Sr2SeTe in R3m
functional: TPSSh
calculated E_g^dir: 2.981 eV